Computed values

crystal	space group	case	measured	method	result
L12 FePd3	-	collinear AFM, moments changing sign from one (001) plane to the next	FePd3 (Cu3Au type, Pm-3m): ordered moment 2.73 μB (for Fe, 300 K, neutron diffraction and magnetization)	GGA-PBEsol	density of states within about 0.4 eV of the Fermi level 1.047 states/eV per atom; largest spin moment on one atom 3.265 μB; energy relative to the ferromagnetic start 45.80 meV per Fe atom
NbMoWReSe8	Pmm2	+0.75% (010) biaxial strain	-	LDA	density of states within about 0.4 eV of the Fermi level 0.412 states/eV per atom
TaNb2Mo2W6	Cm	-3% (100) biaxial strain	-	WC	density of states within about 0.4 eV of the Fermi level 0.449 states/eV per atom
HfTi2PdNi3P4	Pm	-2% (001) biaxial strain	-	r²SCAN	density of states within about 0.4 eV of the Fermi level 0.326 states/eV per atom; energy relative to the unstrained cell 10.97 meV/atom; mean in-plane stress, positive in tension -6.412 GPa
Nb15Sn	Pm-3m	-	-	GGA-PBEsol	density of states within about 0.4 eV of the Fermi level 1.129 states/eV per atom
V3RuNi3Si5	R3m	-	-	r²SCAN	density of states within about 0.4 eV of the Fermi level 0.460 states/eV per atom; spin polarisation near the Fermi level 3.80 %; largest spin moment on one atom 0.932 μB
V6MnCo	Cmmm	P = 2.5 GPa	-	r²SCAN	density of states within about 0.4 eV of the Fermi level 0.833 states/eV per atom
Sn3C4	C2/m	-	-	rMS-RPBEl	density of states within about 0.4 eV of the Fermi level 0.074 states/eV per atom
In5AlP3Sb3	Amm2	uniaxial strain ∥ [010]: +1.6%	-	LDA	density of states within about 0.4 eV of the Fermi level 0.387 states/eV per atom
V2TaNbO8	Pnc2	at 12 GPa	-	r²SCAN	density of states within about 0.4 eV of the Fermi level 0.201 states/eV per atom; spin polarisation near the Fermi level 98.59 %; largest spin moment on one atom 1.753 μB
Ag2PbSe3	Cmc21	-	-	r²SCAN	density of states within about 0.4 eV of the Fermi level 0.421 states/eV per atom
HfWO4	P-42_1m	-	-	LDA+U	density of states within about 0.4 eV of the Fermi level 0.383 states/eV per atom